Simulation summary

PET-OMat-S (machine-learned potential) gives neutral C at an interstitial site (C<sub>i</sub>) in Al<sub>6</sub>GaAg<sub>2</sub> (#12) (relative to the pure elements, supercell of 27 atoms) (remark: doubtful) a defect formation energy of 1.4 eV.
r2SCAN meta-GGA predicts that Ag<sub>2</sub>CaSiSe<sub>4</sub> (#23) has a volume of 24 A^3/atom.
r2SCAN+rVV10 gives an In atom occupying a Ge lattice site (InGe) (next to 3 Te) in GeSb<sub>2</sub>SeTe<sub>3</sub> (#8) (substituted fraction x = 1/6) a theoretical E<sub>gap</sub> (HOMO-LUMO) of 0.000 eV.
HSE06 hybrid DFT gives the (101) face of MnNb<sub>5</sub> (#123) (9.1 Å thick) a vacuum work function of 3.5 eV.
HSE06 hybrid DFT gives Zn substituting for Ga (next to 1 In, 2 S and 1 Se) in a sheet of In3Ga3SSe5 (1 in 9) (remark: doubtful) an electron affinity of 5.4 eV.
SevenNet-l3i5 (machine-learned potential) gives Pd<sub>3</sub>Zr<sub>3</sub>GeSi<sub>2</sub> (#44) a Hill shear modulus of 32.34 GPa, a Hill Young's modulus E<sub>H</sub> of 89.68 GPa, a maximum phonon frequency at Γ (simulation cell) of 263.7 1/cm, a ν<sub>H</sub> of 0.386, a v<sub>L</sub> (polycrystal) of 5.022 km/s and a v<sub>t</sub> (polycrystal) of 2.162 km/s.
r2SCAN meta-GGA gives Ca4Ir4RuAu3 (P2/m) a formation energy of -0.5 eV/atom.
HISS predicts that Cu<sub>4</sub>Ag<sub>5</sub> (#157) has a density of states within about 0.4 eV of the Fermi energy of 0.246 states/eV per atom.
HSE06 hybrid DFT predicts that a slab model of the (010) surface of PtZr<sub>2</sub>Ge (thickness ≈ 8 Å, indices referred to the ordered cell, Au substituted for the outermost Pt) has a vacuum work function of 3.8 eV.
DFT-LDA predicts that TaSi<sub>3</sub>Ge<sub>4</sub> (#215) (remark: doubtful: it includes the strain energy of another functional's geometry) has a formation energy of 0.4 eV/atom.
PET-OMat-S (machine-learned potential) gives Sc3Ru2Ir (P-3m1) a Hill shear modulus of 59.42 GPa, a Hill Young's modulus E<sub>H</sub> of 157.4 GPa, a C<sub>11</sub> of 224.8 GPa, a C<sub>12</sub> of 107.0 GPa, a C<sub>13</sub> of 116.7 GPa and a C<sub>33</sub> of 215.5 GPa.
DFT (PBEsol) gives Ru<sub>2</sub>Ag<sub>3</sub>LiO<sub>6</sub> (#12) a density of states within about 0.4 eV of the Fermi energy of 0.442 states/eV per atom, a spin polarisation near the Fermi level of -35.10 % and a largest atomic spin magnetic moment of 1.219 μ_B.
HSE06 hybrid DFT predicts that a slab model of the (110) surface of Ru<sub>2</sub>MnTa<sub>3</sub> (thickness ≈ 9 Å, Ti substituted for the outermost Mn) has a theoretical band gap of 0.0 eV.
DFT (PBEsol) predicts that Ba5CaAs6 (Amm2) (remark: doubtful: the gap is so narrow that the bands may be inverted) has a harmonic average of the effective mass of holes over crystal directions of 0.786 m0.
r2SCAN+D3(BJ)-ATM predicts that a S atom occupying an O lattice site (SO) (site 2 of 6) in NbTiLaO<sub>6</sub> (#5) (substituted fraction x = 1/24) (remark: doubtful: it includes the strain energy of another functional's geometry) has an energy of substitution of 3.3 eV.
rVV10 gives neutral Se on the Zr site (SeZr) in ZrHf<sub>2</sub>Se<sub>2</sub>Te<sub>4</sub> (#156) (relative to the pure elements, supercell of 36 atoms) a defect formation energy of 3.7 eV.
PET-OMat-S (machine-learned potential) predicts that a Sn atom occupying an In lattice site (SnIn) (next to 3 Co and 3 Cu) in In<sub>3</sub>CuCo (#156) (substituted fraction x = 1/18) has an energy of substitution of -0.1 eV.
DFT-LDA predicts that ordered InP<sub>0.75</sub>Sb<sub>0.25</sub> (#1) has a theoretical E<sub>gap</sub> (HOMO-LUMO) of 0.027 eV.
HSE06 hybrid DFT predicts that the (10-10) surface of YNb2B6 (P6/mmm) (14.1 Å film) (remark: doubtful: it includes the strain energy of another functional's geometry) has a surface formation energy of 3.9 J m-2.
HSE06 hybrid DFT gives the (100) surface of AgSbS2 (P4mm) (5.5 Å film) an electron affinity of 3.9 eV.
DFT-LDA gives a Mg atom occupying an Al lattice site (Mg<sub>Al</sub>) in VAlO<sub>4</sub> (#13) (substituted fraction x = 1/4) (remark: doubtful: it includes the strain energy of another functional's geometry) an energy of substitution of 3.4 eV.
DFT-LDA gives a Mn atom occupying a vanadium lattice site (Mn<sub>V</sub>) (next to 3 Ge and 7 Si) in ordered VMoGe<sub>1.5</sub>Si<sub>2.5</sub> (#38) (substituted fraction x = 1/6) a density of states within about 0.4 eV of the Fermi energy of 0.346 states/eV per atom.
DFT (PBEsol) predicts that the (010) surface of CsRb4Br5 (Immm) (10.4 Å film) has an electron affinity of 1.5 eV.
DFT-LDA predicts that the (11-20) surface of GaAlBi2 (R3m) (6.7 Å film) (remark: doubtful: it includes the strain energy of another functional's geometry) has a surface formation energy of 0.6 J m-2.